Computed values

Within r2SCAN+SOC, F$_{6}$MnZn$_{2}$ [R3] is found to have an orbital moments (spins along c, Mn) of 0.002 μB and an orbital moments (spins along a, Mn) of 0.002 μB. TiNiSi-type CoMnSi was studied in r2SCAN+SOC, where its orbital moments (spins along a, Mn) equals 0.020 μB, its orbital moments (spins along a, Co) equals 0.029 μB and its orbital moments (spins along c, Mn) equals 0.017 μB.